DFT results

[DFT (r2SCAN)] Si substituting for Al at the Σ3 (112)[1-10] symmetric tilt grain boundary in CsCl-type NiAl, one solute atom per 0.80 nm² (remark: not checked against measurements): E_seg at the most stable segregation site, relative to a substitutional site in bulk NiAl (negative if bound) = -0.09 eV
[DFT (r2SCAN)] interstitial B at the metastable form of the coincidence interface of Al-terminated θ-CuAl2(001) with N-terminated WC-type TaN(0001), one solute atom per 1.08 nm², matched at 3:15 surface cells, rotated by 15°, TaN strained by 0.1% and -3.7% (remark: not checked against measurements; an idealized interface, with no sites tried inside the TaN; the clean interface may be only metastable; a lower structure may exist; the fracture surfaces are metastable; the conductor would break within itself first): ΔEFS of an interstitial solute, bulk CuAl2 site to CuAl2 fracture surface (negative if bound) = -0.69 eV
[LAK on r2SCAN geometries] amorphous mixed oxide of indium, gallium and zinc in the atomic proportions 4:2:3, O atom (bonded to 1 In, 1 Ga and 1 Zn; 3.76 Å from the defect) at an O vacancy holding two H (charge +2; as one H on metal and a hydroxyl; the missing O was bonded to 4 In; nearest metals In at 2.1 Å, In at 2.3 Å, In at 2.6 Å, In at 2.6 Å and In at 3.3 Å) (remark: such values missed their lab check; a learned potential made the glass; the sign means little, as η is near 1): nuclear quadrupole coupling constant C_Q of ¹⁷O = 3.97 MHz
[PBEsol with a finer k-mesh on r2SCAN+rVV10 geometries] tetragonal P4mm PbTiO3(001) ferroelectric capacitor with Pt(001) electrodes under short-circuit boundary conditions, 17 cation planes thick, ending in TiO2, at -2% biaxial strain, fcc Pt strained to fit the film, abrupt single-domain model (remark: the same calculation in HSE06 missed its lab check): conduction-band offset from the electrode Fermi level (P away from the interface) = 0.98 eV, φBn at the interface where P points from the film into the electrode = 1.17 eV, p-type SBH (polarization away from the interface) = 0.77 eV, hole SBH at the interface on the head side of the polarization vector = 0.58 eV
[HSE06 + Boltzmann transport with a constant mean free path] intermetallic Al3Ir (No. 194), r2SCAN structure (remark: the same calculation in r2SCAN missed its lab check; a component's sign depends on the scattering that is assumed): ordinary low-field Hall coefficient RH for B ∥ a at 295 K (negative for electrons) = -2.64 ×10⁻¹⁰ m³/C, weak-field ordinary Hall constant at 295 K for a c-axis field (positive if hole-like) = 10.1 ×10⁻¹⁰ m³/C, direction-averaged initial slope dρ_H/dB of the ordinary Hall resistivity at 295 K (negative if electron-like) = 1.61 ×10⁻¹⁰ m³/C
[r2SCAN+rVV10] methylated amorphous SiO2 with 2.8 Si-CH3/nm² and 1.4 OH/nm² (model of SiOCH), reaction PhPO3H2 → C6H6O3P* + H* (by O-H scission, opening one of the surface's Si-O bonds; PhPO3H2 = phenylphosphonic acid), 1.45 nm² cell (remark: one patch of a glass that a learned potential made; the slab may have a lower form): product-state length of the newly formed H–O bond = 1.00 angstrom, product-state length of the newly formed O–Si bond = 1.68 angstrom
[ωB97X-D3(BJ)] product complex of the gas-phase reaction Hf(N(CH3)2)3Cp + SiH(NH2)3 → HfH(N(CH3)2)2Cp + Si(NH2)3(N(CH3)2), singlet; second reactant: a molecular model of a hydride on nitride; surface modeled: silicon nitride: Hf-N internuclear distance for the bond broken in going from reactants to products = 2.44 angstrom, Mayer bond order of the reaction's scissile Hf–N bond = 0.33, Si-H internuclear distance for the bond broken in going from reactants to products = 1.77 angstrom, Mayer bond order of the reaction's scissile Si–H bond = 0.44, Hf-H internuclear distance for the bond formed in going from reactants to products = 2.01 angstrom, Mayer bond order (MBO) of the Hf–H bond created during the reaction = 0.50
[ωB97M-V//ωB97X-D3(BJ)] gaseous SiFClBrI, name: bromochlorofluoroiodosilane: I 5p weight in the hole orbital created by vertical ionization = 85 %, Br 4p weight in the hole orbital created by vertical ionization = 11 %, rms radius of the hole orbital for vertical ionization = 1.9 angstrom
[DFT (r2SCAN)] polar orthorhombic (Pca21) Hf0.5Zr0.5O2 with Mg on 6.25% of the cation sites and compensating vacancies on 3.12% of the O sites, (001) film at -2% biaxial strain, one quasi-random Hf15Zr15Mg2O62 cell, single domain, axis 1 the long one and 3 along the polarization as counted from fluorite (remark: not checked against measurements): elastic stiffness coefficient c44 (Voigt notation) = 73 GPa, elastic stiffness coefficient c55 (Voigt notation) = 81 GPa, elastic stiffness coefficient c66 (Voigt notation) = 113 GPa
[LAK on r2SCAN geometries] melt-quenched amorphous InGaZnO4 (quench rate 270 K/ps), O atom (bonded to 3 In; 2.89 Å from the defect) at interstitial H (charge +1; as a hydroxyl; nearest metals Ga at 2.4 Å, Ga at 2.6 Å, In at 2.7 Å, In at 2.8 Å and Ga at 2.9 Å) (remark: such values missed their lab check; a learned potential made the glass): nuclear quadrupole coupling constant C_Q of ¹⁷O = 3.98 MHz
[DD-PBE0 on HSE06 geometries] α-Al2O3 (R-3c), N on O's site next to N on O's site, charge +1, spin 1/2, about C1 symmetry: total spin population on the Al atoms = 0.08 electrons, total spin population on the N atoms = 0.82 electrons, total spin population on the O atoms = 0.10 electrons
[HISS] m-hafnium oxide, N–H defect pair (N_i–H_i), net spin 0 μB at charge 0 and 1 μB at charge -1 (remark: a lower electronic state was found; one charge is never the lowest (negative U); from an extrapolated curve; such values missed their lab check): Franck–Condon relaxation energy in charge state -1 after a vertical transition from charge state 0 = 3.96 eV, Huang–Rhys S of the final charge state -1 after a vertical transition at the geometry of charge state 0 = 100
[r2SCAN+rVV10] Mo (110), bare, reaction Ru(tmm)(CO)3 → Ru(tmm)(CO)3* (between the inhibitors; Ru(tmm)(CO)3 = tricarbonyl(trimethylenemethane)ruthenium) at a full inhibitor layer of ethanol (bound by EtOH → C2H5O* + ½ H2; 5.9 per nm²), less one molecule per cell,, 1.54 nm² cell (remark: not checked against measurements; a lower path may exist; the inhibitors move aside, over an unknown barrier; the reference layer relaxed to a lower form; the top may be a constrained point on the way into the layer): transition-state energy referenced to the reactants at infinite separation = 0.99 eV, activation barrier from the adsorbed state = 1.35 eV
[r2SCAN+rVV10] pseudomorphic Nb film on Pd(110) (remark: this method missed its lab check on wetting; the program warned about an electronic state; the slab's magnetism may be an artefact): ΔEf (ML 1) per atom vs. unstrained bulk metal, negative for wetting = -0.17 eV, film growth energy per atom for monolayer 2, referenced to the relaxed bulk metal = 0.13 eV, film growth energy per atom for monolayer 3, referenced to the relaxed bulk metal = 0.16 eV, Δγ for the first monolayer, bulk-metal reference = -0.25 J/m^2, per-atom atomization energy of the first adsorbed monolayer, to free atoms and the bare substrate = 6.93 eV
[DFT (r2SCAN)] In-Ga-O in the amorphous phase (In:Ga at. ratio 1:1), H atom (neighbours Ga at 1.60 Å (which has 3 O), In at 1.97 Å (5 O); nearest O at 2.50 and 2.60 Å) at an O vacancy holding one H (charge +1; as H on metal; the missing O was bonded to 1 In and 2 Ga; nearest metals Ga at 1.8 Å, In at 2.0 Å, Ga at 2.7 Å, Ga at 3.0 Å and In at 3.2 Å) (remark: such values missed their lab check, which had only other elements; a learned potential made the glass): ²H C_Q = 0.077 MHz, η (EFG) = 0.27
[r2SCAN+rVV10] one Ta atom on free-standing monolayer 1H-WS2 with two S vacancies, one in each face and as close as they can be, at the transition state for passing through: deformation energy, E_def, of the 2D sheet = 6.08 eV
[r2SCAN+rVV10] Y-doped zinc-blende Ga0.75Sc0.25N (16.7% of cations replaced), stress-free, one quasi-random Ga28Sc12Y8N48 cell (remark: not checked against measurements): energy relative to the wurtzite phase = 80.8 meV per formula unit
[r2SCAN+rVV10] Mg single atom on pristine 1T-phase ZrS2 monolayer, free-standing, at the transition state for passing through: normal distance to the central plane of the 2D layer = 0.00 angstrom, Bader charge on the Mg atom = 1.65 e, minimum Mg–S separation = 2.42 angstrom, minimum Mg–Zr separation = 2.75 angstrom, deformation energy, E_def, of the 2D sheet = 4.36 eV
[r2SCAN + defect scattering theory] intermetallic IrAl (No. 221), Ru on the Ir site (Ru_Ir) (remark: not checked against measurements; may not be converged with the cell's size; spin-orbit coupling would change it): dρ_0/dc (c → 0) = 0.878 μΩ cm per at.%
[RPBE//rev-vdW-DF2] Rh(MeCp) adsorbed on Rh(211) (remark: the same calculation in rev-vdW-DF2 missed its lab check): reaction energy of formation from solid rhodium, gaseous CH4 and gaseous H2 = 6.19 eV
[HSE06 on r2SCAN geometries] amorphous mixed oxide of indium, gallium and zinc in the atomic proportions 1:1:4, O atom (bonded to 4 Zn; 3.17 Å from the defect) at an O vacancy holding two H (charge +2; as one H on metal and a hydroxyl; the missing O was bonded to 1 Ga and 2 Zn; nearest metals Ga at 1.8 Å, Zn at 1.9 Å, Zn at 2.9 Å, Ga at 3.3 Å and Zn at 3.4 Å) (remark: such values missed their lab check; a learned potential made the glass): nuclear quadrupole coupling constant C_Q of ¹⁷O = -2.11 MHz
[r2SCAN+rVV10//rev-vdW-DF2] decomposition of adsorbed Si(CH3)(OC(CH3)(CHC(CH3)(O))) to adsorbed SiOC(CH3)(CHC(CH3)(O)) and adsorbed CH3 on Cu(111) (remark: not checked against measurements): reaction energy for separately adsorbed reactants and products = 1.03 eV
[hybrid DFT (HSE06)] silicon (Si), Ga–B defect pair (Ga_Si–B_Si), in its lowest form at each charge (remark: the spin is unsure): relaxation volume of the defect with charge 0 = -6.6 Å3, dE_f/dε for biaxial strain in the (001) plane, tension positive, q = 0 = 51 meV/%, strain sensitivity of the defect formation energy under [110] uniaxial tensile stress, signed minimum over orientations (q = 0) = 8 meV/%, rate of change of the formation energy with uniaxial-stress tensile strain along [110], q = 0, highest value over orientations = 39 meV/%
[DFT (LDA)] polar Pca2₁ Hf0.5Zr0.5O2 containing Mg on 3.12% of cation sites together with compensating O-site vacancies on 1.56% of O sites, (111) film at +3% biaxial strain, one quasi-random Zr16Hf15MgO63 cell (remark: not checked against measurements): a = 5.247 angstrom, unit-cell dimension along the b axis = 5.063 angstrom, c = 5.065 angstrom